Simulation summary

Crystal, Symmetry, System, Theory, Remark, Result
amorphous indium gallium zinc oxide with an atomic ratio of In:Ga:Zn = 5:1:6, -, "O atom (bonded to 2 In and 2 Zn; 3.59 Å from the defect) at an O vacancy (charge +2; the missing O was bonded to 2 In and 2 Zn; nearest metals Zn at 2.0 Å, Zn at 2.4 Å, In at 2.4 Å, In at 2.7 Å and Zn at 3.0 Å)", DFT-r2SCAN, such values missed their lab check; a learned potential made the glass, quadrupole coupling C_Q of ¹⁷O 2.47 MHz; field-gradient asymmetry η 0.43
Ruddlesden-Popper Sr4Ti3O10 with 2 Al for Ti and 1 O vacancy in 2 formula units, -, "lowest arrangement found, stress-free, space group Amm2", r2SCAN+rVV10, not checked against measurements, effective coordination number of Ti 5.9; largest displacement of Ti from its ideal site 0.08 Å; mean bond length of Al 1.852 Å; shortest bond of Al 1.770 Å; effective coordination number of Al 4.9; largest displacement of Al from its ideal site 0.26 Å
Si(111) with a monolayer of H (one on each outermost Si atom), -, "etch step (*Si)GeHF2 + HF(g) + H2O(g) → *SiH + GeHF3(g) + H2O(g) (HF breaking the last Ge-Si back bond, with H2O as the proton's relay), simulation box with 1.15 nm² in-plane area", r2SCAN+rVV10, not checked against measurements, "co-adsorption energy of both molecules before reaction (negative if bound) -0.99 eV; reaction energy (from the separated reactants to the separated products) -0.07 eV; reaction energy (from the separated reactants to the adsorbed products, before desorption) -0.50 eV; desorption energy of both gaseous products 0.43 eV"
zinc-blende-type Al₀.₇₅Sc₀.₂₅N alloyed with La at a cation fraction of 4.17%, -, "zero stress, one Al₃₄Sc₁₂La₂N₄₈ special quasirandom structure (SQS)", HSE06 on r2SCAN+rVV10 geometries, not checked against measurements, energy relative to the wurtzite phase 116.2 meV per formula unit
zinc blende SiGe, -, "Oᵢ-P_Ge complex, chemically ordered alloy, most stable configuration at every charge state", DFT-r2SCAN, not checked against measurements, "lowest principal value of the elastic dipole (positive if it expands the crystal) (charge +1, Fermi level at the valence band top) -0.4 eV; middle principal value of the elastic dipole (positive if it expands the crystal) (charge +1, Fermi level at the valence band top) -0.4 eV; highest principal value of the elastic dipole (positive if it expands the crystal) (charge +1, Fermi level at the valence band top) 12.5 eV"
single K atom on freestanding 1H-MoS₂ monolayer with two adjacent S column vacancies (four S atoms missing), -, at the site where it adsorbs, r2SCAN+rVV10, this method missed its lab check, distance from the sheet's mid-plane 3.34 Å
bare W(110) surface, -, "intact adsorbed tricarbonyl(2,3-dimethylbutadiene)ruthenium, coverage = 0.88/nm2", r2SCAN on r2SCAN+rVV10 geometries, "at best metastable, as a reacted form is lower", work function with the adsorbate 4.03 eV
•C≡Si3 defect near the interface of SiO₂ on polar-face 4H-SiC in model 2, -, "d = 0.9 Å into 4H-SiC, interface 2: SiO₂/C-face 4H-SiC(0001̄)", DFT-HSE06, one site in one model; this method failed its lab check, vertical level above valence band of 4H-SiC (charge 0 to -1) 2.33 eV; relaxation energy after the vertical transition (charge 0 to -1) 0.56 eV; vertical level above valence band of 4H-SiC (charge -1 to 0) 1.21 eV; relaxation energy after the vertical transition (charge -1 to 0) 0.56 eV; mass-weighted displacement ΔQ between the charge states (0/-1) 1.2 amu^½ Å
pristine Mo(110), -, "full inhibitor layer of trimethoxy(phenyl)silane (bound by SiPh(OMe)3 → SiC9H13O3* + ½ H2), surface cell area 1.54 nm², 1.3 molecules nm⁻²", optB88-vdW//r2SCAN+rVV10, r2SCAN+rVV10 missed its lab check on layers' densities and losses, mean reaction energy per molecule -3.48 eV; reaction energy of putting back the most weakly held molecule -3.36 eV
non-crystalline SiC hydrogenated to 42 at.% H (cell formula Si₄₀C₄₄H₆₀), -, "reaction Si-CH3 + H2 → Si-H + CH4 of one molecule with one Si-CH3 bond, at one 1.88 Å bond picked for a low transition state and for a low product, with the attacked Si bonded to 2 C and 2 Si, and the leaving C to 3 H and 1 Si at angles of 108°, 109° and 114° to the bond, with the molecule beside it, before it reacts", r2SCAN+rVV10, the glass is a bond-switching model, distance from the attacked Si to the leaving C 1.89 Å; distance from the attacked Si to the molecule's attacking H 2.91 Å; distance from the molecule's attacking H to the transferred H 0.74 Å; distance from the leaving C to the transferred H 2.73 Å
MgO, Fm-3m, "N on O's site, in its lowest form at each charge", DFT-r2SCAN, the supercell may bias an open shell's anisotropy; not checked against measurements, lowest principal value of the elastic dipole (positive if it expands the crystal) (charge 0) -0.8 eV; middle principal value of the elastic dipole (positive if it expands the crystal) (charge 0) 5.2 eV; highest principal value of the elastic dipole (positive if it expands the crystal) (charge 0) 5.2 eV
pristine Ru(0001), -, "reaction Hf(NMe2)4 → C8H23HfN4* + H* (by C-H scission; Hf(NMe2)4 = tetrakis(dimethylamido)hafnium) at a full inhibitor layer of ethanethiol (bound by EtSH → C2H5S* + ½ H2; 6.3 per nm²), less one molecule per cell,, 1.57 nm² supercell, gas pressure 10 Pa", transition-state theory on optB88-vdW//r2SCAN+rVV10, not checked against measurements; with estimated vibrations, Arrhenius activation energy of the reaction from the adsorbed state (250 °C) 1.67 eV; log10 of the rate constant of the reaction from the adsorbed state in s⁻¹ (250 °C) -7.5; log10 of the reaction probability per collision (250 °C) -19.7
amorphous InGaZnO4 of low density (5.24 g/cm³), -, "O atom (bonded to 3 In and 1 Ga at 1.83 to 2.35 Å), defect-free, quenched sample 7", DFT-r2SCAN, such values missed their lab check; a learned potential made the glass, quadrupole coupling C_Q of ¹⁷O -2.82 MHz; field-gradient asymmetry η 0.69
gaseous Ga(NH3)⁻, -, "triplet, in loosely held pieces, anion of: amminegallium", ωB97M-V//ωB97X-D3(BJ), "the singlet is spin-contaminated, so the true gap is probably about twice this", electronic energy of the singlet relative to the triplet 0.15 eV
amorphous indium gallium zinc oxide with an atomic ratio of In:Ga:Zn = 1:3:6, -, "Zn atom (bonded to 4 O at 1.95 to 2.01 Å), pristine structure from quench run 2", HSE06 on r2SCAN geometries, such values missed their lab check; a learned potential made the glass, quadrupole coupling C_Q of ⁶⁷Zn 19.8 MHz
"TiO₂:Al (rutile, 2 Al_Ti + 1 V_O in 8 f.u.)", -, "lowest-energy ordering found, (110) film commensurate with its RuO₂ substrate, monoclinic Cm, ideal rutile axes chosen so that a ≤ b, single domain, mechanically clamped response at 0 K", DFT (LDA), "the same calculation in r2SCAN+rVV10 missed its lab check; the cell is polar, so this may be a frozen ferroelectric's response; undoped rutile TiO2 comes out much too soft", lowest principal static permittivity 30.8; middle principal static permittivity 33.0; highest principal static permittivity 75.8